Relaxed structures from a DFT study of these cases:
- an N vacancy with added H near the interface of Si3N4 on Si(001)
- an N vacancy near the interface of Si3N4 on Si(001)

They can include metastable forms and reference structures, such as a clean host or a free molecule. Learned potentials proposed many of the starting structures, and made any amorphous part.

A periodic cell (H19N71Si163, charge +2), relaxed in r2SCAN:
253
Lattice="11.5491 0 0 0 11.5491 0 0.5542 0.4135 28.1478" pbc="T T T"
N 6.856 3.454 0.019
N 11.399 5.001 0.045
Si 6.633 8.855 0.2
N 6.566 10.538 0.183
H 0.153 5.931 0.309
N 4.039 3.874 0.433
N 4.146 0.135 0.587
Si 9.719 0.406 0.848
Si 9.946 4.498 0.97
Si 9.78 8.392 1.031
Si 2.472 3.437 1.135
Si 5.637 3.738 1.21
Si 2.53 11.49 1.269
Si 2.814 7.7 1.353
Si 5.633 11.352 1.453
Si 5.208 7.767 1.619
Si 9.979 2.334 2.231
Si 2.129 5.633 2.35
Si 9.785 6.32 2.386
Si 5.885 5.735 2.532
Si 9.639 10.157 2.508
Si 5.984 1.874 2.586
Si 2.151 9.612 2.597
Si 2.264 1.793 2.707
Si 5.708 9.635 2.979
Si 8.031 2.142 3.723
Si 0.192 6.023 3.714
Si 0.203 2.131 3.8
Si 7.875 6.017 3.778
Si 0.097 9.866 3.795
Si 3.961 5.738 3.901
Si 7.825 9.828 3.973
Si 4.139 1.915 4.061
Si 3.82 9.717 4.247
Si 0.18 4.089 5.123
Si 7.923 4.056 5.122
Si 0.157 7.904 5.147
Si 0.16 0.215 5.206
Si 7.888 0.262 5.229
Si 7.846 7.861 5.244
Si 4.034 3.905 5.316
Si 3.936 7.676 5.324
Si 3.992 0.115 5.501
Si 9.819 4.054 6.518
Si 9.799 0.183 6.602
Si 2.053 4.026 6.574
Si 6.011 4.029 6.563
Si 2.009 7.839 6.614
Si 5.919 7.832 6.596
Si 9.798 7.852 6.553
Si 2.003 0.207 6.695
Si 6.003 0.189 6.683
Si 9.797 2.155 7.916
Si 9.796 5.949 7.932
Si 9.791 9.772 7.939
Si 2.023 2.157 7.993
Si 5.962 2.15 7.981
Si 2.039 5.933 7.96
Si 5.951 5.933 7.957
Si 2.056 9.77 7.963
Si 5.958 9.758 7.962
Si 3.992 2.171 9.294
Si 7.894 2.167 9.312
Si 11.668 2.171 9.346
Si 3.991 5.974 9.281
Si 7.87 5.964 9.304
Si 11.692 5.951 9.326
Si 4.005 9.792 9.291
Si 7.869 9.755 9.324
Si 11.703 9.766 9.328
Si 3.997 0.201 10.585
Si 7.873 0.2 10.587
Si 11.699 0.193 10.605
Si 3.975 4.093 10.674
Si 7.86 4.089 10.704
Si 11.693 4.09 10.729
Si 7.854 7.843 10.721
Si 11.707 7.849 10.716
Si 3.993 7.874 10.683
Si 2.079 0.233 11.94
Si 5.932 0.255 11.904
Si 9.784 11.697 11.94
Si 5.893 4.123 12.027
Si 2.082 4.119 12.083
Si 9.778 4.114 12.073
Si 9.785 7.832 12.076
Si 2.087 7.875 12.092
Si 5.898 7.872 12.075
Si 9.798 2.091 13.221
Si 2.114 2.139 13.326
Si 5.862 2.164 13.287
Si 9.768 9.797 13.337
Si 2.032 9.89 13.314
Si 5.952 9.91 13.26
Si 5.861 5.967 13.527
Si 2.106 5.99 13.569
Si 9.792 5.982 13.554
Si 7.853 2.08 14.474
Si 4.01 10.077 14.535
Si 11.698 2.046 14.571
Si 7.838 9.806 14.662
Si 11.667 9.815 14.71
Si 3.994 2.256 14.751
Si 7.805 5.956 14.863
Si 11.736 5.968 14.966
Si 3.99 6.017 15.061
Si 7.826 0.251 15.889
Si 7.928 3.855 15.954
Si 4.083 8.301 15.961
Si 11.587 11.761 16.02
Si 3.954 0.338 16.074
Si 11.702 3.822 16.059
Si 7.72 7.952 16.142
Si 11.783 8.011 16.245
Si 3.971 3.936 16.471
H 9.571 9.832 17.204
Si 5.973 0.311 17.295
Si 9.627 0.727 17.302
Si 9.787 3.217 17.259
Si 9.682 8.336 17.327
Si 1.95 0.265 17.371
Si 6.183 3.479 17.423
Si 2.301 8.723 17.369
Si 5.863 8.682 17.455
Si 1.805 3.35 17.676
N 6.181 1.824 18.228
N 6.032 10.306 18.154
N 2.038 10.279 18.256
N 1.626 1.672 18.462
N 2.745 7.5 18.546
N 6.735 4.612 18.747
N 9.826 4.111 18.836
H 6.382 6.852 18.811
N 5.645 7.555 18.776
H 6.802 10.265 18.833
N 1.341 4.561 18.903
H 11.551 7.206 18.917
N 4.019 5.2 19.352
Si 4.178 6.931 19.372
Si 9.855 11.171 19.431
Si 1.335 7.359 19.525
N 11.06 9.899 19.497
Si 8.239 4.267 19.579
Si 9.758 8.725 19.65
Si 11.34 4.3 19.728
Si 1.185 10.142 19.776
Si 6.186 2.229 19.909
Si 0.752 1.397 19.989
Si 5.41 4.359 19.956
N 10.652 0.882 20.222
Si 2.491 4.928 20.18
N 8.673 10.089 20.218
H 10.049 1.683 20.375
N 7.719 2.818 20.473
N 0.483 2.947 20.607
N 1.615 8.751 20.576
N 1.743 6.336 20.794
N 1.554 11.532 20.796
N 5.749 1.021 21.03
H 6.393 11.78 21.031
N 8.393 5.147 21.078
N 9.313 7.789 21.057
H 6.117 8.656 21.083
N 4.163 7.193 21.191
H 4.453 10.714 21.158
N 10.958 5.081 21.271
N 5.763 4.995 21.549
Si 2.56 7.694 21.509
H 6.597 5.58 21.568
N 3.129 4.341 21.698
Si 9.623 6.171 21.707
Si 8.343 9.193 21.69
Si 8.261 3.634 21.906
N 6.569 9.098 21.889
Si 11.218 3.477 21.997
Si 4.322 5.654 22.136
N 4.241 10.811 22.156
Si 2.49 11.52 22.238
N 3.117 1.577 22.288
N 9.728 2.756 22.282
Si 4.754 1.142 22.39
H 11.603 8.735 22.489
Si 2.51 3.13 22.75
H 10.994 11.522 22.825
Si 5.46 9.762 23.003
N 11.352 7.978 23.114
N 2.451 8.117 23.098
N 0.824 3.034 23.156
N 8.959 9.483 23.315
N 9.337 6.386 23.453
N 7.96 3.789 23.643
Si 9.075 2.393 23.823
N 2.069 10.838 23.803
N 10.879 11.469 23.837
N 8.219 0.884 23.877
N 5.377 1.703 23.878
N 4.262 5.912 23.862
Si 1.166 7.415 23.94
Si 9.854 8.041 23.888
N 1.426 5.772 24.044
H 4.47 7.832 24.19
Si 9.231 11.023 24.239
N 3.125 3.472 24.293
N 4.543 8.859 24.328
Si 2.649 9.27 24.303
N 6.215 10.636 24.252
H 0.645 5.253 24.443
Si 8.411 5.277 24.469
Si 6.649 0.742 24.572
Si 2.874 5.145 24.706
Si 11.988 2.733 24.782
Si 0.758 11.53 24.816
N 7.064 6.25 24.883
N 10.276 2.506 24.969
Si 5.527 5.56 24.98
Si 4.444 2.682 25.059
N 1.517 8.415 25.356
N 1.274 1.474 25.521
Si 5.685 9.63 25.541
N 10.16 8.348 25.607
N 5.248 4.045 25.731
N 11.947 4.07 25.845
N 8.812 10.768 25.914
N 9.101 4.812 25.999
Si 10.311 3.668 26.204
N 11.915 10.67 26.176
N 6.563 0.91 26.282
N 3.897 1.638 26.312
Si 11.726 8.993 26.315
N 2.833 5.268 26.436
N 7.009 8.728 26.381
Si 8.874 9.159 26.432
N 5.193 6.447 26.521
Si 6.794 6.964 26.473
N 4.639 10.429 26.57
Si 4.988 0.534 27.034
Si 2.278 1.681 26.957
Si 4.45 4.978 27.039
Si 1.413 4.541 27.121
Si 8.009 11.858 27.123
H 4.095 9.897 27.242
H 10.287 3.146 27.567
Si 8.601 4.984 27.689
N 7.807 6.485 27.712
N 9.041 1.275 27.941
N 2.049 3.155 27.911
Si 12.003 11.039 27.87
N 2.029 11.856 28.01
H 7.747 2.897 28.138
H 8.391 7.214 28.112
H 3.019 8.303 28.058
N 8.893 8.911 28.125
N 11.651 9.201 28.063

A periodic cell (H19N71Si163), relaxed in r2SCAN:
253
Lattice="11.5491 0 0 0 11.5491 0 0.5542 0.4135 28.1478" pbc="T T T"
N 6.853 3.491 0.035
N 11.402 5.014 0.06
Si 6.585 8.902 0.082
H 0.081 5.989 0.218
N 6.592 10.589 0.179
N 4.034 3.894 0.45
N 4.163 0.181 0.583
Si 9.733 0.437 0.832
Si 9.94 4.526 0.975
Si 9.743 8.434 1
Si 2.468 3.454 1.139
Si 5.63 3.769 1.216
Si 2.81 7.723 1.332
Si 2.551 11.508 1.25
Si 5.647 11.38 1.435
Si 5.203 7.813 1.569
Si 9.978 2.358 2.233
Si 2.12 5.661 2.34
Si 9.777 6.359 2.379
Si 5.874 5.784 2.514
Si 9.63 10.187 2.499
Si 5.986 1.898 2.587
Si 2.155 9.633 2.588
Si 2.265 1.805 2.707
Si 5.704 9.657 2.957
Si 8.031 2.165 3.728
Si 0.184 6.052 3.708
Si 0.204 2.151 3.803
Si 7.866 6.046 3.769
Si 0.094 9.889 3.782
Si 3.954 5.771 3.892
Si 7.816 9.85 3.964
Si 4.138 1.935 4.062
Si 3.823 9.738 4.236
Si 0.176 4.115 5.12
Si 7.917 4.085 5.12
Si 0.154 7.93 5.145
Si 0.155 0.232 5.207
Si 7.881 0.278 5.231
Si 7.839 7.887 5.242
Si 4.031 3.934 5.307
Si 3.931 7.703 5.325
Si 3.987 0.133 5.502
Si 9.814 4.077 6.52
Si 9.793 0.198 6.607
Si 2.05 4.048 6.573
Si 6.004 4.051 6.562
Si 2.003 7.863 6.618
Si 5.913 7.855 6.599
Si 9.793 7.875 6.553
Si 1.998 0.224 6.701
Si 5.996 0.206 6.689
Si 9.791 2.174 7.92
Si 9.791 5.973 7.936
Si 2.021 2.178 7.999
Si 5.955 2.172 7.982
Si 2.031 5.954 7.962
Si 5.944 5.954 7.96
Si 2.045 9.787 7.978
Si 5.95 9.777 7.975
Si 9.784 9.788 7.952
Si 3.991 2.193 9.305
Si 7.885 2.186 9.317
Si 3.982 5.995 9.285
Si 7.863 5.983 9.307
Si 11.687 5.967 9.336
Si 3.995 9.808 9.306
Si 7.861 9.771 9.34
Si 11.662 2.185 9.354
Si 11.693 9.775 9.352
Si 3.99 0.221 10.597
Si 7.861 0.222 10.599
Si 11.69 0.209 10.623
Si 3.969 4.12 10.684
Si 7.85 4.109 10.711
Si 11.677 4.103 10.74
Si 3.986 7.886 10.7
Si 7.845 7.853 10.737
Si 11.706 7.852 10.746
Si 5.922 0.265 11.922
Si 9.77 0.175 11.957
Si 2.074 0.253 11.957
Si 5.888 4.156 12.042
Si 2.07 4.132 12.086
Si 9.758 4.127 12.092
Si 9.771 7.823 12.098
Si 2.094 7.88 12.129
Si 5.888 7.877 12.097
Si 9.762 2.114 13.258
Si 2.083 2.161 13.342
Si 5.823 2.19 13.283
Si 9.774 9.805 13.326
Si 2.057 9.912 13.336
Si 5.954 9.912 13.282
Si 2.107 5.974 13.599
Si 5.858 5.984 13.575
Si 9.766 5.975 13.599
Si 7.791 2.098 14.486
Si 11.671 2.098 14.603
Si 4.032 10.075 14.586
Si 7.859 9.787 14.665
Si 11.67 9.85 14.691
Si 3.964 2.271 14.757
Si 7.785 5.954 14.952
Si 11.729 5.978 14.983
Si 3.99 5.962 15.112
Si 7.803 0.236 15.855
Si 11.565 0.239 16.011
Si 7.808 3.818 16.033
Si 4.085 8.247 15.966
Si 3.977 0.382 16.096
Si 11.677 3.862 16.125
Si 7.814 7.984 16.222
Si 11.793 8.045 16.206
Si 3.967 3.843 16.579
Si 9.588 0.789 17.242
Si 1.94 0.296 17.334
Si 6.011 0.263 17.342
Si 9.71 3.262 17.262
Si 2.285 8.739 17.342
H 9.739 9.92 17.29
Si 9.803 8.42 17.414
Si 5.879 8.621 17.437
Si 6.18 3.235 17.642
Si 1.784 3.367 17.756
N 6.012 10.243 18.126
N 2.042 10.317 18.196
N 1.611 1.676 18.422
N 6.35 1.595 18.46
N 2.603 7.553 18.563
H 11.543 6.647 18.709
N 5.525 7.604 18.795
N 9.684 4.098 18.856
N 6.594 4.459 18.859
N 1.262 4.518 19.014
H 5.483 10.248 18.996
H 6.33 7.179 19.244
N 3.885 5.23 19.33
Si 4.071 6.939 19.383
Si 1.078 7.374 19.401
Si 9.177 11.595 19.487
Si 8.118 4.207 19.682
Si 11.223 4.212 19.74
Si 10.112 8.67 19.736
N 10.829 0.335 19.921
Si 0.731 1.285 19.908
N 11.854 8.886 19.855
Si 1.575 10.101 19.866
H 4.72 2.902 19.966
Si 5.217 4.29 19.954
Si 7.164 1.265 20.099
Si 2.363 5.09 20.239
N 9.113 10.008 20.238
N 11.788 2.767 20.523
N 7.63 2.817 20.62
N 2.807 9.284 20.69
H 3.716 9.724 20.69
N 1.688 6.621 20.781
H 6.308 8.869 20.82
H 10.95 11.342 20.769
N 1.604 11.569 20.818
N 9.376 7.696 21.019
N 8.338 5.107 21.161
N 4.234 7.057 21.205
N 10.941 4.99 21.285
N 6.252 0.634 21.464
Si 2.754 7.808 21.52
N 5.629 4.754 21.573
H 6.5 5.287 21.599
Si 8.492 9.142 21.621
N 2.95 4.455 21.732
Si 9.626 6.118 21.731
N 6.753 9.245 21.655
Si 11.175 3.352 21.979
Si 8.258 3.592 22.006
N 3.181 1.671 22.218
Si 4.281 5.59 22.166
Si 2.654 11.524 22.245
N 9.699 2.678 22.346
Si 5.94 10.593 22.332
N 4.286 11.007 22.272
Si 4.824 1.181 22.376
H 11.6 8.801 22.579
Si 2.499 3.142 22.743
H 11.032 11.499 22.854
N 0.811 2.977 23.129
N 11.349 7.963 23.088
N 2.444 8.125 23.099
N 9.01 9.474 23.283
N 9.36 6.37 23.476
N 7.985 3.793 23.726
N 2.067 10.852 23.803
N 8.257 0.918 23.94
N 5.402 1.806 23.894
Si 9.096 2.396 23.91
N 4.261 5.891 23.871
Si 1.172 7.429 23.927
Si 9.87 8.034 23.889
N 10.883 11.487 23.858
N 1.414 5.784 24.052
N 6.333 10.7 24.063
H 4.476 7.939 24.188
Si 9.23 11.031 24.236
N 3.095 3.492 24.299
Si 2.707 9.277 24.323
H 0.629 5.274 24.445
Si 8.42 5.296 24.507
Si 6.656 0.798 24.553
Si 2.862 5.166 24.712
N 4.354 8.828 24.666
Si 12.012 2.74 24.783
Si 0.793 11.529 24.802
N 7.067 6.268 24.891
N 10.308 2.523 25.031
Si 4.447 2.726 25.047
Si 5.519 5.592 24.996
N 1.461 8.431 25.336
Si 5.642 9.718 25.299
N 1.29 1.484 25.534
N 10.144 8.354 25.608
N 5.245 4.076 25.746
N 11.98 4.089 25.843
N 8.842 10.79 25.92
N 9.13 4.844 26.037
Si 10.352 3.707 26.234
N 11.917 10.692 26.178
N 6.608 0.985 26.27
N 3.914 1.716 26.341
N 7.011 8.784 26.323
Si 11.711 9.011 26.288
Si 8.855 9.172 26.402
N 2.84 5.285 26.452
Si 6.783 7.022 26.458
N 4.788 10.566 26.49
N 5.208 6.457 26.553
H 4.046 10.028 26.92
Si 5.037 0.615 27.016
Si 2.293 1.705 26.953
Si 4.459 4.997 27.044
Si 1.425 4.562 27.127
Si 8.032 11.896 27.097
H 10.36 3.224 27.615
Si 8.59 5.032 27.699
N 7.794 6.531 27.711
N 9.059 1.316 27.932
N 2.036 3.174 27.938
Si 12.011 11.053 27.856
H 2.997 8.328 28.047
N 2.042 11.873 28.009
H 7.745 2.936 28.136
H 8.39 7.262 28.093
N 8.863 8.942 28.106
N 11.632 9.223 28.058

A periodic cell (H19N71Si163, charge -1, net moment 1 μB), relaxed in r2SCAN:
253
Lattice="11.5491 0 0 0 11.5491 0 0.5542 0.4135 28.1478" pbc="T T T"
H 7.175 2.525 0
N 6.845 3.496 0.053
N 11.401 5.025 0.076
Si 6.589 8.903 0.073
H 0.046 6.012 0.201
N 6.607 10.586 0.203
N 4.015 3.94 0.476
N 4.164 0.172 0.602
Si 9.737 0.441 0.825
Si 9.936 4.527 0.976
Si 9.748 8.438 0.992
Si 2.453 3.476 1.151
Si 5.617 3.784 1.224
Si 2.806 7.73 1.34
Si 2.551 11.515 1.265
Si 5.651 11.378 1.447
Si 5.202 7.821 1.568
Si 9.975 2.36 2.233
Si 2.105 5.673 2.352
Si 9.771 6.362 2.381
Si 5.867 5.795 2.522
Si 9.63 10.188 2.496
Si 5.975 1.905 2.59
Si 2.149 9.638 2.598
Si 2.26 1.817 2.713
Si 5.7 9.656 2.966
Si 8.024 2.17 3.728
Si 0.172 6.06 3.718
Si 0.197 2.155 3.808
Si 7.861 6.055 3.773
Si 0.087 9.89 3.789
Si 3.944 5.78 3.898
Si 7.815 9.851 3.966
Si 4.13 1.942 4.07
Si 3.818 9.742 4.244
Si 0.166 4.119 5.126
Si 7.909 4.09 5.122
Si 0.147 0.235 5.213
Si 7.872 0.281 5.231
Si 0.144 7.935 5.157
Si 7.832 7.892 5.249
Si 4.02 3.941 5.313
Si 3.921 7.708 5.335
Si 3.976 0.137 5.508
Si 9.803 4.082 6.524
Si 9.783 0.202 6.611
Si 2.04 4.052 6.581
Si 5.993 4.058 6.563
Si 1.993 7.866 6.629
Si 5.904 7.86 6.606
Si 9.783 7.88 6.564
Si 1.988 0.226 6.71
Si 5.986 0.208 6.69
Si 9.778 2.178 7.922
Si 9.779 5.975 7.943
Si 2.008 2.182 8.006
Si 5.94 2.176 7.979
Si 2.02 5.957 7.974
Si 5.932 5.958 7.964
Si 2.034 9.791 7.989
Si 5.938 9.781 7.981
Si 9.772 9.794 7.961
Si 3.98 2.196 9.31
Si 7.867 2.19 9.312
Si 3.973 5.997 9.296
Si 7.849 5.985 9.312
Si 11.672 5.97 9.346
Si 3.985 9.811 9.317
Si 7.848 9.775 9.348
Si 11.646 2.191 9.358
Si 11.679 9.78 9.362
Si 3.978 0.226 10.606
Si 7.838 0.231 10.597
Si 11.671 0.216 10.63
Si 3.959 4.119 10.694
Si 7.832 4.107 10.709
Si 11.661 4.106 10.75
Si 3.975 7.888 10.712
Si 7.828 7.853 10.742
Si 11.688 7.856 10.757
Si 5.909 0.27 11.935
Si 9.742 0.185 11.953
Si 2.058 0.262 11.961
Si 2.057 4.135 12.094
Si 9.733 4.123 12.093
Si 5.88 4.153 12.052
Si 9.751 7.822 12.107
Si 2.077 7.883 12.137
Si 5.878 7.876 12.111
Si 9.747 2.115 13.267
Si 5.817 2.192 13.304
Si 9.724 9.816 13.316
Si 2.029 9.92 13.335
Si 5.934 9.915 13.293
Si 2.077 2.167 13.353
Si 2.096 5.975 13.608
Si 5.847 5.978 13.586
Si 9.74 5.964 13.604
Si 7.786 2.095 14.513
Si 11.659 2.098 14.607
Si 4.006 10.077 14.583
Si 7.829 9.789 14.692
Si 11.617 9.862 14.661
Si 3.958 2.287 14.776
Si 7.768 5.955 14.977
Si 11.704 5.954 14.973
Si 3.982 5.971 15.123
Si 7.795 0.237 15.893
Si 11.544 0.236 16.006
Si 4.052 8.252 15.961
Si 3.963 0.384 16.089
Si 7.818 3.815 16.059
Si 11.696 3.845 16.146
Si 11.7 8.038 16.134
Si 7.767 7.99 16.259
Si 3.975 3.86 16.61
Si 2.166 8.653 17.244
Si 9.592 0.784 17.279
Si 9.732 3.248 17.283
H 9.717 9.916 17.293
Si 1.929 11.797 17.315
Si 5.983 0.279 17.361
Si 9.77 8.418 17.435
Si 5.818 8.651 17.471
Si 6.187 3.251 17.674
Si 1.81 3.317 17.787
N 1.999 10.244 18.103
N 5.946 10.272 18.148
N 1.637 1.611 18.433
N 2.4 7.381 18.369
N 6.341 1.605 18.483
N 6.649 4.51 18.849
N 5.437 7.666 18.827
N 9.728 4.059 18.884
H 11.392 6.564 18.868
N 1.308 4.456 19.048
H 6.11 6.922 18.986
H 5.389 10.267 19.002
N 3.907 5.39 19.353
Si 1.017 7.301 19.407
Si 3.9 7.203 19.466
Si 9.215 11.589 19.545
Si 8.151 4.196 19.69
Si 11.279 4.152 19.771
Si 10.133 8.658 19.758
Si 1.757 9.942 19.801
Si 0.804 1.173 19.944
H 4.726 3.046 19.87
Si 5.233 4.437 19.916
N 11.874 8.849 19.871
N 10.885 11.812 19.98
Si 7.142 1.252 20.12
Si 2.432 5.084 20.237
N 3.056 8.95 20.282
N 9.127 9.993 20.251
N 11.826 2.677 20.538
N 7.639 2.804 20.623
H 11.048 11.112 20.691
N 1.721 6.584 20.776
N 1.755 11.419 20.798
H 6.282 8.867 20.874
N 9.382 7.685 21.035
N 8.391 5.083 21.162
N 10.986 4.93 21.327
N 4.252 7.042 21.344
H 3.946 9.856 21.264
N 6.167 0.657 21.505
Si 2.781 7.815 21.505
N 5.69 4.81 21.553
H 6.521 5.401 21.577
Si 8.472 9.147 21.628
N 2.991 4.407 21.743
Si 9.656 6.101 21.746
N 6.754 9.316 21.661
Si 11.195 3.266 21.984
Si 8.278 3.58 22.008
N 4.173 10.497 22.078
Si 5.094 1.873 22.242
Si 4.314 5.574 22.197
Si 2.808 11.514 22.248
N 3.326 1.614 22.25
Si 5.849 10.641 22.318
N 9.702 2.629 22.351
H 11.545 8.683 22.442
Si 2.556 3.071 22.742
H 11.058 11.507 22.862
N 2.331 8.317 22.997
N 0.854 2.936 23.131
N 11.319 7.918 23.062
H 0.968 5.296 23.3
N 9.007 9.476 23.298
N 9.336 6.363 23.482
N 8.007 3.786 23.726
Si 9.105 2.382 23.921
N 4.28 5.861 23.903
Si 1.175 7.478 23.889
Si 9.857 8.024 23.887
N 2.171 10.951 23.855
N 10.919 11.48 23.868
N 8.261 0.902 23.966
N 5.477 1.913 23.957
N 1.459 5.832 24.003
H 4.473 7.954 24.138
N 6.205 10.76 24.057
Si 9.26 11.028 24.245
N 3.102 3.477 24.316
Si 2.722 9.335 24.285
Si 8.417 5.29 24.514
Si 6.646 0.812 24.565
Si 2.855 5.157 24.705
N 4.328 8.798 24.686
Si 0.487 2.774 24.795
Si 0.84 11.561 24.81
N 7.068 6.26 24.922
N 10.326 2.541 25.027
Si 5.518 5.599 25.034
Si 4.466 2.75 25.098
N 1.476 8.435 25.307
Si 5.598 9.725 25.291
N 1.283 1.514 25.575
N 10.157 8.357 25.603
N 5.233 4.101 25.815
N 11.988 4.121 25.838
N 8.859 10.791 25.932
N 9.123 4.842 26.048
Si 10.37 3.731 26.225
N 11.958 10.694 26.173
N 6.603 0.958 26.292
N 7.017 8.795 26.325
Si 11.729 9.013 26.269
N 3.92 1.713 26.365
N 2.821 5.331 26.444
Si 8.866 9.171 26.399
Si 6.787 7.034 26.473
N 4.775 10.541 26.526
N 5.205 6.492 26.581
Si 5.032 0.597 27.031
Si 2.296 1.726 26.973
H 4.039 9.999 26.961
Si 1.417 4.59 27.118
Si 4.435 5.047 27.069
Si 8.035 11.891 27.105
H 10.373 3.243 27.609
Si 8.585 5.03 27.703
N 7.793 6.533 27.731
Si 12.02 11.057 27.849
N 9.057 1.323 27.938
N 2.043 3.207 27.942
N 11.636 9.227 28.049
N 2.039 11.894 28.031
H 8.397 7.258 28.109
H 2.986 8.332 28.057
N 8.868 8.938 28.105
